{"compound": "bcc columbium", "system": "substitutional Sb impurity", "method": "GGA-PBEsol", "remark": "this method makes the host too soft in shear; this method missed its lab check", "slope of the defect formation energy versus biaxial strain in the (110) plane (tensile positive) [meV/%]": -13, "strain coefficient of the formation energy for uniaxial stress along [100], tension positive [meV/%]": -8}